Simulation summary

1. gas-phase formation of GeBrCl3 and HCl from GeCl4 and HBr by protonolysis: ωB97M-V//ωB97X-D3(BJ) H(products) − H(reactants) at 298 K -6.0 kJ mol⁻¹, Gibbs free energy of reaction at 100 °C and 1 bar -9.8 kJ mol⁻¹, Gibbs free energy of reaction at 200 °C and 1 bar -10.7 kJ mol⁻¹, Gibbs free energy of reaction at 300 °C and 1 bar -11.6 kJ mol⁻¹, Gibbs free energy of reaction at 400 °C and 1 bar -12.4 kJ mol⁻¹
2. amorphous InGaZnO4, one Kr atom, at one cell's bottleneck, centred 0.84 Å from the nearest atom of the undisturbed glass, closest contact Kr to Zn 2.53 Å: r²SCAN+rVV10 (remark: a learned potential made the glass; bonds of the glass change; the gas only turns or shifts at the saddle; one of the path's saddles is unconfirmed, so the barrier may be too low; a lower path may be missing) jump length across the barrier 0.5 Å, maximum net displacement of a glass atom in the jump over the barrier 2.9 Å, energy barrier for that single jump from its higher-energy side at coarser settings 0.58 eV, energy barrier for that single jump from its lower-energy side at coarser settings 1.32 eV
3. amorphous HfO2 with 6.7 F per nm², surface Hf atom (bonded to 5 O and F, and to O of the adsorbate; 3.4 Å below the adsorbate-free surface's top heavy atom) beside intact adsorbed MoO2Cl2, coverage 0.84 per nm²: r²SCAN+rVV10 (remark: one small patch, and a learned potential made the glass; the surface is metastable, as it has a lower form; at best metastable, as a reacted form is lower) shortest Hf–O bond 1.96 Å, d_max(Hf–O) 2.39 Å, r(Hf-F) 2.12 Å, d(Hf–O_ads) 2.39 Å
4. tetragonal (P42/nmc) HfO2 with Y on 6.25% of the cation sites and compensating vacancies on 1.56% of the O sites, with the dopants filling adjacent cation planes in turn, normal to the polar phase's b axis, stress-free, Hf30Y2O63 cell: r²SCAN+rVV10 (remark: this method missed its lab check; the tetragonal cell is distorted, and is tetragonal only on average; the cell is held, and may deform if free; functionals disagree widely) orientationally averaged static dielectric constant, clamped cell 77.7, minimum principal static dielectric constant (clamped, constant strain) 19.8, intermediate principal static κ at fixed strain 47.2, largest principal static dielectric constant at fixed strain 166.2
5. interstitial N defect in the near-interface region of model 2 of the SiO2/Si(001) stack, 1.3 Å into the Si from interface 1, bonded to 3 Si at charge +1, bonded to 3 Si at charge -1: TASK (remark: one site in one model; includes a wider rearrangement of the stack; the defect moves or rebonds away from this site; the same calculation in HSE06 missed its lab check) energy of the +1/-1 charge transition level above the valence-band maximum of silicon 0.53 eV
6. carbon (space group Fd-3m), substitutional Mg next to substitutional B, charge +1, spin 1, about C3v symmetry, nucleus: C with 3 C at 1.48 to 1.50 Å and 1 Mg at 1.92 Å, with the most spin, mean of 3 alike: r²SCAN on HSE06 geometries spin density integrated over the atom's Voronoi cell 0.393 electrons
7. a-In–Ga–Zn–O with cation ratio In:Ga:Zn = 3:2:1, Ga atom (with a share of the trapped electrons; neighbours O at 1.88, 1.89 and 1.98 Å; nearest metal Ga at 2.60 Å; 1.68 Å from the defect) at an O vacancy (charge 0; the missing O was bonded to 1 In and 2 Ga; nearest metals Ga at 1.5 Å, Ga at 1.7 Å, In at 2.7 Å, Ga at 3.3 Å and Zn at 3.6 Å): LAK on r²SCAN geometries (remark: such values missed their lab check; a learned potential made the glass) ⁷¹Ga QCC (C_Q) 23.4 MHz, quadrupolar asymmetry 0.15
8. amorphous In-Ga oxide (In:Ga = 2:1), Ga atom (bonded to 4 O; 3.05 Å from the defect) at interstitial H (charge -1; as H on metal; nearest metals In at 1.9 Å, In at 2.3 Å, Ga at 3.0 Å, Ga at 3.1 Å and In at 3.2 Å): DFT (r2SCAN) (remark: not checked against measurements; a learned potential made the glass; usually not the lowest form at this charge; without the cell's charged background, about 0.2 eV higher per unit of positive charge; with the core hole its sign may differ) Ga 1s binding energy shift in the initial-state approximation, relative to the Ga mean in the pristine film 0.14 eV, initial-state ΔBE(Ga 1s) vs. the same atom without the defect -0.10 eV
9. A-type lanthanum oxide, H in an interstitial position next to a substitutional Hf impurity at the La site, charge -1, spin 1/2, about Cs symmetry, nucleus: Hf with 5 O at 2.05 to 2.12 Å and 1 H at 2.10 Å, part of the defect, 4.13 Å from the atom with the most spin: hybrid DFT (HSE06) (remark: hardly checked against measurements for such a metal; a lower, rearranged state exists; the cell is far too small for this state; the isotropic part lacks core polarization) ¹⁷⁷Hf Fermi contact hyperfine interaction 11.8 MHz, ¹⁷⁷Hf anisotropic hyperfine parameter b (A∥ = a + 2b) 0.34 MHz
10. tetragonal P42/nmc Hf0.25Zr0.75O2 with Ba substituting 3.12% of the cation sites and charge-compensating vacancies on 1.56% of the O sites, stress-free, one quasi-random Zr24Hf7BaO63 cell: HSE06 on r²SCAN+rVV10 geometries (remark: not checked against measurements) calculated electronic band gap (counting any defect levels) 5.59 eV
11. BH3* + Br* → BH2* + HBr* over Mo(321) at an Br precoverage of 6.3 per nm², 1.11 nm² cell: optB88-vdW//rev-vdW-DF2 (remark: not checked against measurements) reaction energy relative to isolated adsorbed species, without coadsorbate interactions 1.43 eV
12. individual Al atom on the (0001) surface of Hf: DFT (PBEsol) nearest-neighbor Hf distance at the lowest-energy site 2.78 Å, height above the topmost atom of the clean surface at the most stable adsorption site 2.06 Å, magnitude of the adatom's Hirshfeld magnetic moment (spin only) at the lowest-energy site 0.00 μ_B, E(hcp) − E(fcc) -0.192 eV